At the r²SCAN level, Mg₆In₁₂Ga intermetallic (R3̄) shows an average Bader charge of Mg of 1.43 e, an average Bader charge of In of -0.59 e and an average Bader charge of Ga of -1.47 e.
According to r²SCAN+rVV10, the calcium indium telluride CaIn₂Te₄ (I422) has an average Bader charge of Ca of 1.53 e, an average Bader charge of In of 0.80 e and an average Bader charge of Te of -0.78 e.
At the r²SCAN level, the niobium indium antimonide NbInSb (Fddd) shows an average Bader charge of Nb of 0.64 e, an average Bader charge of In of -0.08 e and an average Bader charge of Sb of -0.56 e.
According to r²SCAN, MnNi5As (P4/mmm) has an average Bader charge of Mn of 0.72 e, an average Bader charge of Ni of -0.10 e and an average Bader charge of As of -0.21 e.
According to r²SCAN, Zr₂TiIr₃ intermetallic (Imma) has an average Bader charge of Zr of 1.59 e, an average Bader charge of Ti of 1.59 e and an average Bader charge of Ir of -1.59 e.
According to r²SCAN+rVV10, C₁₃H₁₄N₂O₃S (P1̄) has an average Bader charge of C of 0.31 e, an average Bader charge of H of 0.16 e, an average Bader charge of O of -1.21 e, an average Bader charge of N of -1.31 e and an average Bader charge of S of -0.06 e.
At the r²SCAN level, Mn4As6S3 (R3m) shows an average Bader charge of Mn of 0.99 e, an average Bader charge of As of -0.25 e and an average Bader charge of S of -0.81 e.
According to r²SCAN, La3Au2In (P4/mmm) has an average Bader charge of La of 1.39 e, an average Bader charge of Au of -1.50 e and an average Bader charge of In of -1.16 e.
At the r²SCAN+rVV10 level, CaSc4Te6 (Cmcm) shows an average Bader charge of Ca of 1.48 e, an average Bader charge of Sc of 1.61 e and an average Bader charge of Te of -1.32 e.
At the r²SCAN level, Pd₅Pt₆Ag intermetallic (Immm) shows an average Bader charge of Pd of 0.13 e, an average Bader charge of Pt of -0.15 e and an average Bader charge of Ag of 0.27 e.
At the r²SCAN+rVV10 level, Na₂O₂·8H₂O (C2/c) shows an average Bader charge of Na of 0.89 e, an average Bader charge of O of -1.17 e and an average Bader charge of H of 0.62 e.
According to r²SCAN, La₈Co₂Ir intermetallic (C2/m) has an average Bader charge of La of 0.66 e, an average Bader charge of Co of -1.64 e and an average Bader charge of Ir of -1.99 e.
At the r²SCAN level, Mg4Ag3Au2 (C2/m) shows an average Bader charge of Mg of 1.58 e, an average Bader charge of Ag of -0.84 e and an average Bader charge of Au of -1.90 e.
According to r²SCAN, Ti₈CrBi₂ intermetallic (Immm) has an average Bader charge of Ti of 0.60 e, an average Bader charge of Cr of -1.53 e and an average Bader charge of Bi of -1.65 e.
At the r²SCAN level, the hafnium nickel carbide Hf₃NiC (Cmcm) shows an average Bader charge of Hf of 1.42 e, an average Bader charge of Ni of -1.98 e and an average Bader charge of C of -2.26 e.
According to r²SCAN, Rh2Pd2Pt (Cmcm) has an average Bader charge of Rh of 0.14 e, an average Bader charge of Pd of 0.00 e and an average Bader charge of Pt of -0.27 e.
According to r²SCAN, NdPtSn (P-62m) has an average Bader charge of Nd of 1.57 e, an average Bader charge of Pt of -1.60 e and an average Bader charge of Sn of 0.03 e.
According to r²SCAN+rVV10, C₁₄H₂₄N₆O₁₂S₂Zn (P1̄) has an average Bader charge of N of -1.33 e, an average Bader charge of H of 0.32 e, an average Bader charge of Zn of 1.44 e, an average Bader charge of C of 0.83 e, an average Bader charge of O of -1.27 e and an average Bader charge of S of 1.27 e.
According to r²SCAN+rVV10, ordered TaTe₀.₅Se₁.₅ (P6̄m2) has an average Bader charge of Ta of 1.55 e, an average Bader charge of Te of -0.58 e and an average Bader charge of Se of -0.84 e.
According to r²SCAN, Au₈Zn₂Al₃ intermetallic (Cmmm) has an average Bader charge of Au of -0.90 e, an average Bader charge of Zn of 0.58 e and an average Bader charge of Al of 2.01 e.
According to r²SCAN, the nickel zinc phosphide NiZnP (F4̄3m) has an average Bader charge of Ni of -0.08 e, an average Bader charge of Zn of 0.62 e and an average Bader charge of P of -0.54 e.
At the r²SCAN level, gadolinium titanate pyrochlore shows an average Bader charge of Gd of 2.18 e, an average Bader charge of Ti of 2.38 e and an average Bader charge of O of -1.30 e.
According to r²SCAN+rVV10, the barium iridium gold antimonide BaIrAuSb₂ (P4/nmm) has an average Bader charge of Ba of 1.29 e, an average Bader charge of Ir of -1.11 e, an average Bader charge of Au of -0.61 e and an average Bader charge of Sb of 0.22 e.
At the r²SCAN level, Cd(BH4)2 (P42nm) shows an average Bader charge of Cd of 1.16 e, an average Bader charge of B of 1.76 e and an average Bader charge of H of -0.59 e.